DFT results

When the reaction O-[C3H9Si]* + Hf(NMe2)4 → O-Hf(NMe2)3* + [C3H9Si]NMe2 (Hf(NMe2)4 = tetrakis(dimethylamido)hafnium) at a full inhibitor layer of (dimethylamino)trimethylsilane (bound by SiMe3(NMe2) + H* → SiC3H9* + C2H7N; 2.0 per nm²) on β-Si3N4(0001) with surface group densities of 6.0 nm⁻² (OH) and 6.0 nm⁻² (NH) (A = 1.50 nm², P = 10 Pa) is calculated with transition-state theory on ωB97M-V//r²SCAN+rVV10 (remark: not checked against measurements; from a constrained structure, not a true saddle; the slab has a lower form; with estimated vibrations), the log10 of the site-normalized net reaction rate in s⁻¹ at 150 °C, with competing channels neglected is -22.2, the log10 of the site-normalized net reaction rate in s⁻¹ at 250 °C, with competing channels neglected is -18.5 and the log10 of the site-normalized net reaction rate in s⁻¹ at 350 °C, with competing channels neglected is -16.0.
When SiHCl3 adsorbed on Si0.5Ge0.5(100)-(2×1), with one Cl on each dimer atom (1.22 nm² cell) is calculated with ωB97M-V//r²SCAN+rVV10 (remark: not checked against measurements; one random arrangement of the alloy), the molecular adsorption energy (negative if bound) is -0.32 eV.
When the reaction O-H* + HfCl4 → O-HfCl3* + HCl at a full inhibitor layer of bis(dimethylamino)dimethylsilane (bound by SiMe2(NMe2)2 + 2 H* → SiC4H13N* + C2H7N; 2.0 per nm²), less one molecule per cell, on a-WO3 surface (4.1 OH nm⁻²) representing the native oxide of tungsten (A = 1.46 nm², P = 10 Pa) is calculated with transition-state theory on HSE06-D3(BJ)//r²SCAN+rVV10 (remark: not checked against measurements; an unconfirmed saddle; one patch of a glass that a learned potential made; with estimated vibrations), the log10 of the site-normalized net reaction rate in s⁻¹ at 150 °C, with competing channels neglected is 4.2, the log10 of the site-normalized net reaction rate in s⁻¹ at 250 °C, with competing channels neglected is 4.1 and the log10 of the site-normalized net reaction rate in s⁻¹ at 350 °C, with competing channels neglected is 4.1.
When P42/nmc tetragonal Hf0.5Zr0.5O2, Nd on 18.8% of cation sites, compensating O vacancies on 4.69% of O sites (unstressed, disorder represented by a single Hf13Zr13Nd6O61 quasirandom cell) is calculated with DFT-r2SCAN (remark: not checked against measurements; the tetragonal cell is distorted, and is tetragonal only on average; the cell is held, and may deform if free; nearer to cubic than to tetragonal), the average high-frequency dielectric constant ε_∞ is 4.75.
When MoO2Cl2 on the Si-precovered (16.9 atoms nm⁻²), Si-terminated tetragonal MoSi2(112) surface (cell cross-section 1.24 nm^2) is calculated with r²SCAN+rVV10//rev-vdW-DF2 (remark: the same calculation in rev-vdW-DF2 missed its lab check on clean surfaces; the surface itself rearranges; the layer rearranges into a lower form than its reference; the layer has a lower arrangement that the search missed), the chemisorption or physisorption energy (negative if bound) is -2.72 eV.
We ran ωB97M-V/SMD//B3LYP-D4 on the second intermediate in the aqueous cleavage of the Si-Si bond of Si(OH)-Si across the dimer of a nine-atom cage cut from Si(100) and capped with H (a cluster model of silicon) by HF (3 further explicit waters, etchant at 1 mol/L, associative path; at this point: with the bond broken and a new group on the center) and found that its IAO atomic charge at the Si centre is 1.13 e, its IAO atomic charge on the departing Si atom is -0.43 e and its new-bond Si–F Wiberg index is 0.62.
When the Au_B defect in hexagonal BN is calculated with G0W0 from r²SCAN + r²SCAN+rVV10 relaxation energies (remark: spin-orbit coupling matters here, and is left out; less sure for a partly filled d or f shell; the host's gap may be too narrow; not converged with the cell's size; not checked against measurements), the (-/2-) double acceptor level above the valence band is 4.12 eV.
When a Mo atom (bonded to 6 F, and to Ru of the surface) of intact adsorbed MoF6 on Ru(0001) (clean surface) (adsorbed at an areal density of 0.99/nm²) is calculated with RPBE ΔSCF on r²SCAN+rVV10 geometries (remark: its lab check passed, but had no case like this; its calibration, in a metal, may not carry over; at best metastable, as a reacted form is lower; less sure for a transition metal in a compound), the E_B(Mo 3d5/2) (E_F = 0, calibrated to one experimental line) is 230.26 eV.
We ran HSE06 on r²SCAN geometries on hydrogen interstitial at the 90-degree C-core basal-plane Shockley partial in SiC (P6_3mc) (4H polytype, Burgers vector 1/3⟨1-100⟩, line along ⟨11-20⟩, glide plane (0001), core structure: glide set, with the single-period reconstruction, one defect per 12.3 Å of line) (remark: not checked against measurements) and found that its most stable charge state at the dislocation core with the Fermi level at mid-gap is 0.00 e, its most stable charge state in the bulk with the Fermi level at mid-gap is 1 e, its 0/-1 charge-state transition energy at the dislocation core, referenced to the bulk valence band edge is 2.03 eV and its +1/-1 charge-state transition energy in the bulk crystal, away from the dislocation, referenced to the bulk valence band edge is 1.77 eV.
We ran r²SCAN with semicore states on an In atom (bonded to 5 O at 2.04 to 2.14 Å) in low-density a-InGaZnO4 model with ρ = 5.24 g·cm⁻³ (sample 4, generated by quenching, no defect introduced) (remark: such values missed their lab check, which had only other elements; a learned potential made the glass) and found that its quadrupole coupling constant C_Q of ¹¹⁵In is 242 MHz.
We ran DFT-r2SCAN on an O atom (bonded to 3 In and 1 Ga; 3.65 Å from the defect) at an O vacancy holding two H (charge +2; as one H on metal and a hydroxyl; the missing O was bonded to 3 In; nearest metals In at 2.1 Å, In at 2.5 Å, Zn at 2.8 Å, In at 2.9 Å and Zn at 3.4 Å) in amorphous mixed oxide of indium, gallium and zinc in the atomic proportions 4:2:3 (remark: such values missed their lab check; a learned potential made the glass) and found that its ¹⁷O quadrupole coupling C_Q (eQV_zz/h) is 1.30 MHz and its η (EFG) is 0.69.
When a pair of neutral Ar and Co atoms in vacuum (lowest state identified, atoms colliding head-on, vs. initial relative kinetic energy) is calculated with scalar-relativistic CCSD(T) (remark: not checked against measurements; less sure, as one determinant describes the pair poorly), the distance of closest approach at 3 eV is 1.777 Å, the distance of closest approach at 10 eV is 1.455 Å and the distance of closest approach at 3000 eV is 0.3271 Å.
We ran DFT-PBEsol on PtHg2 (P4/mmm) (after r2SCAN structural relaxation) (remark: the lattice has imaginary phonons at 295 K in one or more functionals) and found that its ρλ along the a axis at constant λ is 11.9 ×10⁻¹⁶ Ω m², its resistivity–mean free path product for transport along c, constant-λ approximation is 18.3 ×10⁻¹⁶ Ω m² and its constant-mean-free-path ρλ (harmonic mean over the three principal axes) is 13.5 ×10⁻¹⁶ Ω m².
We ran r²SCAN with HSE06 band edges on the As_O defect in c-In2O3 (optimal growth conditions for doping, As at 0 eV and O at -2.57 eV on a chemical-potential scale where the pure elements are 0) (remark: not checked against measurements) and found that its formation energy at the VBM for charge state +2 is -0.60 eV, its formation energy at the VBM for charge state +1 is 0.98 eV and its formation energy at the VBM for charge state -1 is 6.76 eV.
We ran ωB97M-V//ωB97X-D3(BJ) on the gas-phase dissociation AlH3(SMe2)⁻ (in loosely held pieces) → AlH3⁻ + Me2S (remark: not checked against measurements) and found that its dissociation energy (T = 0 K) is 1.01 eV.
We ran HSE06-D3(BJ)//r²SCAN+rVV10 on the etch reaction InF3(s) + 3 Hacac(g) → In(acac)3(g) + 3 HF(g) of InF3 bulk (R-3c) (remark: only r2SCAN+rVV10 has a lab check's verdict) and found that its overall reaction energy per atom removed is 1.72 eV.
We ran DFT-PBEsol on Be-Ti co-doped wurtzite AlN with 12.5% Be and 12.5% Ti on the cation sites (unstressed, disorder represented by a single Al36Be6Ti6N48 quasirandom cell) and found that its piezoelectrically stiffened longitudinal sound velocity along the c axis is 9.56 km s⁻¹.
We ran LDA on r²SCAN geometries on shear displacement of 1/2[1-10] across the (111) slip plane in GaAs (F-43m) (shuffle plane, n-type with a carrier density of 10×10²⁰ cm⁻³) (remark: not checked against measurements) and found that its unstable SFE with out-of-plane relaxation only is 902 mJ/m².
When CH2NH_ads → CHNH_ads + H_ads on silicon-terminated TiSi2(111) with the C54 structure is calculated with harmonic transition-state theory on r²SCAN+rVV10//rev-vdW-DF2 (remark: the same calculation in rev-vdW-DF2 missed its lab check on barriers), the log10 of the forward rate constant in s⁻¹ at 200 °C is 4.7, the log10 of the forward rate constant in s⁻¹ at 300 °C is 6.1, the log10 of the forward rate constant in s⁻¹ at 400 °C is 7.1, the log10 of the reverse rate coefficient in s⁻¹ per surface site at 300 °C, for unit coverages of the reacting species is 6.7 and the log10 of the reactive sticking coefficient at 300 °C is 0.0.
When an ordered monolayer of the thiol C10H5F17S (R-SH → RS* + ½ H2, R = 1H,1H,2H,2H-perfluorodecyl) on unmodified tantalum (110) (packing density 2.61 molecules/nm², 1 per supercell) is calculated with optB88-vdW on rev-vdW-DF2 geometries (remark: this kind of calculation missed its lab check; such changes were mostly too negative; noisy by about 0.05 eV), the work function difference (coated minus uncoated) is -0.74 eV.
When the Co_Ti defect in tetragonal perovskite BaTiO3 is calculated with DFT-r2SCAN (remark: the perfect host is probably unstable at 0 K; this charge state isn't settled), the d_min(Co–O), q = +1 is 1.78 Å, the Co displacement from the ideal lattice site, charge state +1 is 0.06 Å, the d_min(Co–O), q = 0 is 1.81 Å and the Co displacement from the ideal lattice site, charge state 0 is 0.10 Å.
When Ca-Si co-doped wurtzite AlN with 8.33% Ca and 8.33% Si on the cation sites ((0001) film under -2% biaxial strain, one quasirandom Al40Ca4Si4N48 supercell, lowest of the unconstrained polarization-reversal paths found, 48 f.u. reversed) is calculated with r²SCAN+rVV10 (remark: not checked against measurements), the ferroelectric switching barrier is 88.1 meV per formula unit.
When a freestanding (101)-oriented tetragonal HfO2 (P42/nmc) thin film with a thickness of 6 cation layers (indexed with a = 3.6 Å, b = 3.6 Å, c = 5.2 Å, coverage of 2 H2O per 45 Å² on each surface) is calculated with r²SCAN on r²SCAN+rVV10 geometries (remark: not checked against measurements; sensitive to the arrangement of H), the absolute value of the vacuum-level discontinuity across the film is 0.08 eV.
When gaseous HfCl3(OCH2CF3)⁻ (doublet, anion of: trichloro(2,2,2-trifluoroethoxo)hafnium) is calculated with ωB97X-D3(BJ), the Hirshfeld charge q(Hf) is 0.41 e, the minimum Hirshfeld charge on a single Cl atom is -0.35 e, the highest q_Hirshfeld among the Cl atoms is -0.34 e, the Hirshfeld charge on the 2,2,2-trifluoroethoxo ligand is -0.38 e, the spin population (Hirshfeld) of the hafnium atom is 0.87 and the Hirshfeld spin population on each Cl atom is 0.03.
When P63mc 4H-SiC with 2.08% P occupancy of the C sublattice (1.0×10²¹ cm⁻³) (periodically repeated neutral dopants, h site coordinated by 4 Si, r2SCAN lattice constants of the pristine host, site symmetry 3m, no SOC) is calculated with HSE06 on r²SCAN geometries (remark: not checked against measurements), the calculated forbidden energy gap of the dopant-free host is 3.136 eV.
We ran ωB97M-V/SMD//B3LYP-D4 on the aqueous cleavage of the Sn-O bond of Sn(OH)3-OZn(OH)(H2O)2 (a cluster model of an oxide of In, Ga, Zn or Sn, such as IGZO or ITO) by H3PO4 (explicit solvation by 3 further H2O, 1 mol dm⁻³ etchant, mechanism in which the metal first coordinates the new ligand) (remark: this method missed its lab check; includes the metal's uptake of water; the metal may hold too few waters; forms with a further bridge, which can be much lower, were left out) and found that its reactant complex (RC) electronic energy relative to infinitely separated reactants is -192.1 kJ mol⁻¹, its E_el(INT1, bond intact, new non-water group on the metal) − E_el(separated reactants) is -222.3 kJ mol⁻¹, its ΔE_elec of the H-transfer transition state TS2 vs. separated reactants is -189.0 kJ mol⁻¹, its ΔE_el of INT2 vs. separated reactants (scissile bond intact, new non-aqua ligand on the metal) is -187.8 kJ mol⁻¹, its ΔE_el of the Sn–O bond-breaking transition state TS3 vs. separated reactants is -178.5 kJ mol⁻¹ and its product complex (PC) electronic energy relative to infinitely separated reactants is -189.8 kJ mol⁻¹.
When (0001)-oriented wurtzite-type Al0.75Sc0.25N between Ti-terminated TiB2(0001) electrodes at zero bias (film thickness: 8 cation planes, alloy order: zigzag minority-cation chains, electrodes: AlB2-type TiB2 strained to the film, interfaces: abrupt, single domain) is calculated with TASK on r²SCAN+rVV10 geometries (remark: the same calculation in r2SCAN+rVV10 missed its lab check; the electrode is strained by up to 6.8%; includes any change in the interface's bonding), the ΔΦ_B for electrons (P away from electrode − P toward electrode) is -0.55 eV.
We ran ωB97M-V//ωB97X-D3(BJ) on the gas-phase dissociation LaH(NHMe)2⁻ → La(NHMe)2 + H⁻ (remark: not checked against measurements) and found that its dissociation energy (T = 0 K) is 2.51 eV.
When the P_Zr defect in monoclinic ZrO2 (optimal growth conditions for doping, P at 0 eV and Zr at -4.18 eV on a chemical-potential scale where the pure elements are 0) is calculated with r²SCAN with HSE06 band edges (remark: not checked against measurements), the formation energy at the VBM for charge state +1 is -0.47 eV, the formation energy at the VBM for charge state 0 is 3.17 eV, the formation energy at the VBM for charge state -1 is 5.96 eV and the formation energy for E_F in the middle of the band gap is 2.13 eV.
We ran HSE06 ΔSCF on r²SCAN geometries on the N_i–H_i pair in AlN (charge -2, atom: N with 1 N at 1.55 Å and 3 Al at 1.79 to 1.89 Å, part of the defect) (remark: such values missed their lab check) and found that its E_B(N 1s) − E_B(N 1s, perfect crystal) is -1.48 eV.
We ran r²SCAN on PBEsol geometries on randomly distributed substitutional Al on Re sites in Re2Al (I4/mmm) (9% of Re sites, equivalent to 6.2 per 100 total lattice sites) and found that its electronic density of states at the Fermi energy, N(E_F) is 0.44 states/(eV atom).
We ran optB88-vdW//rev-vdW-DF2 on SiHI3* dissociation to SiHI2* + I* at the (321) surface of molybdenum (remark: the same calculation in rev-vdW-DF2 missed its lab check; it probably has a faster way to split; no saddle, as the path falls straight to the products; a reactant or product has no intact minimum; further bonds break past the saddle) and found that its maximum energy along the proposed reaction path, relative to the gas-phase reactant is -4.97 eV.